Computed values

crystal; symmetry; case; functional; remark; result
ScZr2Rh4Zn; R-3m; (11-20) surface, 11.2 Å film; vdW-DF-cx; -; DOS within ~0.2 eV of E_F 0.600 states/eV per atom
CoPt2Pd2; No. 139; (110) face, t_film = 5.7 Å; r2SCAN; -; "DOS within ~0.2 eV of E_F 1.072 states/eV per atom; degree of spin polarisation around E_F -39.48 %; largest local spin magnetic moment μ_spin 2.341 Bohr magnetons"
Ta2Nb2Mn; No. 139; (110) face, t_film = 8.9 Å; vdW-DF-cx; -; DOS within ~0.2 eV of E_F 1.100 states/eV per atom
BaSrGe3; Cmcm; -; HISS; -; DOS within ~0.2 eV of E_F 0.445 states/eV per atom
KAgF5; -; (100) film, about 13 Å thick (on the ordered crystal's own axes), with Br for the outermost F; HISS; -; DOS within ~0.2 eV of E_F 0.129 states/eV per atom
MgMnGe; -; (100) film, about 8 Å thick, with In for the outermost Mg; LDA; -; "DOS within ~0.2 eV of E_F 0.702 states/eV per atom; degree of spin polarisation around E_F -5.44 %; largest local spin magnetic moment μ_spin 2.610 Bohr magnetons"
molybdenum hemicarbide; No. 162; (10-10) face, t_film = 18.0 Å; r²SCAN+SOC; -; DOS within ~0.2 eV of E_F 0.697 states/eV per atom
TaRh2; No. 141; (001) face, t_film = 17.9 Å; r²SCAN+SOC; -; DOS within ~0.2 eV of E_F 0.520 states/eV per atom
ZrAgZn2; No. 225; (110) face, t_film = 4.5 Å; r²SCAN+SOC; -; DOS within ~0.2 eV of E_F 0.608 states/eV per atom
Ti3MoC4; No. 139; (100) face, t_film = 10.7 Å; BEEF-vdW; -; DOS within ~0.2 eV of E_F 0.315 states/eV per atom
TiSnS4; No. 14; (001) face, t_film = 9.1 Å; LDA; -; DOS within ~0.2 eV of E_F 0.138 states/eV per atom
TaPt2S2Se4; No. 8; -; v2-sregTM; -; DOS within ~0.2 eV of E_F 0.448 states/eV per atom
YRuO4; No. 14; (001) face, t_film = 10.8 Å; SCAN+rVV10; -; DOS within ~0.2 eV of E_F 0.400 states/eV per atom
Ba3Al2Sn2; -; (100) slab, ≈11 Å thick, Al → Ga substitution at the outermost Al sites; r2SCAN; -; DOS within ~0.2 eV of E_F 1.022 states/eV per atom
ZrCoSi; No. 62; (001) face, t_film = 14.1 Å; SG4; -; DOS within ~0.2 eV of E_F 0.843 states/eV per atom
RuPtAl4; No. 166; (11-20) face, t_film = 6.2 Å; PBEsol; -; DOS within ~0.2 eV of E_F 0.514 states/eV per atom
MnCoPtGa; -; (110) slab, ≈8 Å thick, Co → Ni substitution at the outermost Co sites; r2SCAN; -; "DOS within ~0.2 eV of E_F 0.436 states/eV per atom; degree of spin polarisation around E_F -8.04 %; largest local spin magnetic moment μ_spin 4.158 Bohr magnetons"
Zr2CrZn; No. 123; (110) face, t_film = 11.5 Å; LDA; -; "DOS within ~0.2 eV of E_F 1.263 states/eV per atom; degree of spin polarisation around E_F -23.03 %; largest local spin magnetic moment μ_spin 2.119 Bohr magnetons"
rock-salt GaTe; Fm-3m; (001) surface, 17.4 Å film; PBEsol; -; DOS within ~0.2 eV of E_F 0.410 states/eV per atom
Ni8P; No. 139; (110) face, t_film = 10.3 Å; HSE12s; doubtful: the cells may be in different spin or electronic states, so their differences needn't come from the stated change; "DOS within ~0.2 eV of E_F 0.226 states/eV per atom; degree of spin polarisation around E_F 19.05 %; largest local spin magnetic moment μ_spin 1.147 Bohr magnetons"
Au3AgIn5; No. 119; (100) face, t_film = 4.6 Å; PBEsol; -; DOS within ~0.2 eV of E_F 0.358 states/eV per atom
MoSi2; -; (001) film, about 8 Å thick; r2SCAN; -; DOS within ~0.2 eV of E_F 0.425 states/eV per atom
Pd5Te2; No. 12; (001) face, t_film = 11.8 Å; PBEsol; doubtful: a label or description may not fit the structure that was computed; DOS within ~0.2 eV of E_F 0.640 states/eV per atom
ZnSn4; Ccce; (010) surface, 11.8 Å film; WC; doubtful; DOS within ~0.2 eV of E_F 0.398 states/eV per atom
Pd7In; -; (100) slab, ≈8 Å thick, In → Mg substitution at the outermost In sites; HSE06; -; DOS within ~0.2 eV of E_F 0.691 states/eV per atom
hafnium digermanide; No. 180; (0001) face, t_film = 7.0 Å; PBEsol; doubtful; DOS within ~0.2 eV of E_F 0.726 states/eV per atom
HfCoSi; Pnma; (010) surface, 3.8 Å film; r2SCAN; -; DOS within ~0.2 eV of E_F 0.913 states/eV per atom
MgZr3Rh4; No. 166; (11-20) face, t_film = 4.6 Å; HSE03; -; DOS within ~0.2 eV of E_F 0.621 states/eV per atom
TiSTe; No. 166; 2D sheet, 1-layer slab; rVV10; -; DOS within ~0.2 eV of E_F 0.601 states/eV per atom
Rh2ZnSn4; R-3m; (10-11) surface, 3.7 Å film; HSE06; -; DOS within ~0.2 eV of E_F 0.544 states/eV per atom
LaZn2GaGe; No. 44; (010) face, t_film = 4.3 Å; r²SCAN+SOC; -; DOS within ~0.2 eV of E_F 0.929 states/eV per atom
Ca2Pd2In3; No. 12; (100) face, t_film = 9.5 Å; PBEsol; -; DOS within ~0.2 eV of E_F 0.598 states/eV per atom